{"compound": "C₁₀H₁₀Ru", "space_group": "Pnma", "system": "+3% shear strain between [100] and [001]", "method": "LAK", "remark": "doubtful", "hole mass (harmonic mean over directions) [m_e]": 5.361}
{"compound": "AlGaAs₂", "space_group": "P-4m2", "system": "+5.4% shear strain between [100] and [001]", "method": "r²SCAN", "hole mass (harmonic mean over directions) [m_e]": 0.203, "energy relative to the unstrained cell [meV/atom]": 12.24, "shear stress [GPa]": 3.181}
{"compound": "HfMgO₃", "space_group": "P4mm", "method": "LDA", "remark": "doubtful", "hole mass (harmonic mean over directions) [m_e]": 1.696}
{"compound": "RuO₄", "space_group": "C2/c", "method": "LDA", "remark": "doubtful", "hole mass (harmonic mean over directions) [m_e]": 1.857}
{"compound": "Si₃GeC₂", "space_group": "Cmc2₁", "method": "PBEsol", "hole mass (harmonic mean over directions) [m_e]": 0.576}
{"compound": "Cs4CdZnGe2", "space_group": "C2/m", "system": "-1.5% biaxial strain in the (001) plane", "method": "PBEsol", "hole mass (harmonic mean over directions) [m_e]": 0.389, "energy relative to the unstrained cell [meV/atom]": 1.482, "mean in-plane stress, positive in tension [GPa]": -0.401}
{"compound": "ScCuBe₂Te₄", "space_group": "I-42m", "system": "on the lattice of Be2CuGaTe4", "method": "TASK", "hole mass (harmonic mean over directions) [m_e]": 0.844}
{"compound": "Hg₂ZnMgTe₄", "space_group": "I-42m", "method": "PBEsol", "hole mass (harmonic mean over directions) [m_e]": 0.089, "shear modulus (Hill average) [GPa]": 15.21, "Young's modulus (Hill average) [GPa]": 40.74, "elastic constant C11 [GPa]": 55.64, "elastic constant C12 [GPa]": 36.72}
{"compound": "Ga₂In₂LuN₅", "space_group": "Immm", "method": "r²SCAN", "hole mass (harmonic mean over directions) [m_e]": 0.517}
{"compound": "VLiSe₂", "space_group": "R3m", "system": "+1.5% biaxial strain in the (0001) plane, other dimensions held", "method": "mBJ", "hole mass (harmonic mean over directions) [m_e]": 1.417}
{"compound": "alpha-quartz GeO₂", "space_group": "P3₁21", "method": "PBEsol", "remark": "doubtful", "hole mass (harmonic mean over directions) [m_e]": 5.256}
{"compound": "Pb3In2O5Se", "space_group": "P4/mmm", "method": "EV93", "hole mass (harmonic mean over directions) [m_e]": 0.482}
{"compound": "C₂₀H₈N₂S₄", "space_group": "P2₁", "system": "at 1.5 GPa", "method": "rVV10", "remark": "doubtful", "hole mass (harmonic mean over directions) [m_e]": 6.604}
{"compound": "Bi₄SnS₇", "space_group": "Cm", "method": "WC", "hole mass (harmonic mean over directions) [m_e]": 0.574}
{"compound": "C₄O₂S₄", "space_group": "P2₁/c", "system": "at 1 GPa", "method": "r²SCAN+D3(BJ)-ATM", "hole mass (harmonic mean over directions) [m_e]": 2.784}
{"compound": "AgCuBi₂O₄", "space_group": "P-6m2", "method": "EV93", "hole mass (harmonic mean over directions) [m_e]": 1.809}
{"compound": "WCl6", "space_group": "R-3", "system": "+6.75% shear strain between [1-100] and [11-20]", "method": "LDA", "hole mass (harmonic mean over directions) [m_e]": 3.335}
{"compound": "Hf₂CaSrO₆", "space_group": "Pmn2₁", "method": "r²SCAN", "remark": "doubtful", "hole mass (harmonic mean over directions) [m_e]": 3.398}
{"compound": "La2ScFeO6", "space_group": "P-6m2", "method": "HSE06", "hole mass (harmonic mean over directions) [m_e]": 1.167, "largest spin moment on one atom [μB]": 4.161}
{"compound": "Nb2SbO7F", "space_group": "Cmmm", "method": "TASK", "hole mass (harmonic mean over directions) [m_e]": 2.186}
{"compound": "C₉H₉ClN₂O₂", "space_group": "P-1", "method": "r²SCAN+D3(BJ)-ATM", "hole mass (harmonic mean over directions) [m_e]": 2.820}
{"compound": "HgSrGeSe₄", "space_group": "Ama2", "system": "at 2 GPa", "method": "PBEsol", "hole mass (harmonic mean over directions) [m_e]": 0.501}
{"compound": "BaCaV2O7", "space_group": "C2", "method": "r²SCAN+D3(BJ)-ATM", "hole mass (harmonic mean over directions) [m_e]": 3.990}
{"compound": "C₁₀H₄Cl₂N₂S", "space_group": "P-1", "method": "r²SCAN", "hole mass (harmonic mean over directions) [m_e]": 2.005}